## 1,2,4-triazole adsorbed on bare TiN(100), adsorbed without dissociation, 0.86/nm²
vdW-DF2 results
shortest adsorbate–surface N–Ti distance: 2.31 Å

## amorphous indium gallium zinc oxide with an atomic ratio of In:Ga:Zn = 1:1:4, Zn atom (bonded to 4 O; 3.86 Å from the defect) at interstitial H (charge -1; as H on metal; nearest metals Zn at 1.7 Å, Zn at 1.7 Å, In at 2.8 Å, Ga at 3.0 Å and Zn at 3.4 Å)
LAK on r²SCAN geometries results
remark: such values missed their lab check; a learned potential made the glass; usually not the lowest form at this charge
⁶⁷Zn C_Q: 21.0 MHz